DFT results

Compound & Symmetry & Functional & Remark & Formation energy referenced to the P4/nmm phases of VCuAs and VReAs [meV/atom] \\
\hline
tetragonal V4CuRe3As4 & I4mm & GGA-PBEsol & doubtful: the cell and its end members may not have kept one structure & -35.56 \\